First-principles data

We ran PBE on MnRuP2 in No. 26 and found that its net magnetic moment is 0.07 μB/atom.
We ran WC on a film, in (010) orientation, of TiRuO4 (approximately 13 Å in thickness, {110}-oriented with respect to the parent tetragonal axes) and found that its net magnetic moment is 0.11 μB/atom.
When a (0001)-oriented surface of alpha-Co in No. 194 (d_slab = 7.9 Å) is calculated with LDA, the net magnetic moment is 1.61 μB/atom.
When ZrCrN2 in No. 187 is calculated with TPSS, the net magnetic moment is 0.45 μB/atom.
When a film, in (001) orientation, of MnAlGe (roughly 12 Å in thickness, outermost Al sites occupied by Ga) is calculated with PBE, the net magnetic moment is 0.75 μB/atom.
When a (110)-oriented surface of MnCo2Ni in No. 25 (d_slab = 8.2 Å) is calculated with r2SCAN+rVV10, the net magnetic moment is 2.01 μB/atom.
We ran PBE on a (11-20)-oriented surface of RhCo in No. 187 (d_slab = 5.2 Å) and found that its net magnetic moment is 1.47 μB/atom.
We ran LDA on a (100)-oriented surface of FeCoNi in No. 12 (d_slab = 11.9 Å) (remark: doubtful) and found that its net magnetic moment is 1.20 μB/atom.
We ran r²SCAN on a (11-20)-oriented surface of Cs2TiPCl in No. 187 (d_slab = 6.4 Å) and found that its net magnetic moment is 0.13 μB/atom.
When Fe3Co2Pt in No. 123 is calculated with r²SCAN, the net magnetic moment is 2.17 μB/atom.
We ran PBEsol on a (100)-oriented surface of FeCo2Ni2 in No. 12 (d_slab = 10.6 Å) and found that its net magnetic moment is 1.48 μB/atom.
We ran PBEsol on a (110)-oriented surface of CoPtAuCu in No. 25 (d_slab = 6.7 Å) and found that its net magnetic moment is 0.58 μB/atom.
We ran PBEsol on the (10-10) surface of CrFeTe2 in P-3m1 (3.5 Å film) and found that its net magnetic moment is 1.44 μB/atom.
When a (111)-oriented surface of cubic EuF2 (d_slab = 13.3 Å) is calculated with PBEsol, the net magnetic moment is 2.33 μB/atom.
We ran vdW-DF-cx on a (110)-oriented surface of Co2PdNi2 in No. 107 (d_slab = 3.5 Å) and found that its net magnetic moment is 1.09 μB/atom.
When a film, in (0001) orientation, of CoNi2 (approximately 12 Å thick, {111} in cubic notation, with copper replacing the outermost nickel) is calculated with LDA, the net magnetic moment is 0.72 μB/atom.